Computed values

| compound | functional | remark | reaction energy (each species adsorbed separately) [eV] |
|---|---|---|---|
| dissociation of adsorbed CCOH into adsorbed CCO and H on Ru(10-11) | rev-vdW-DF2 | not checked against measurements | -0.66 |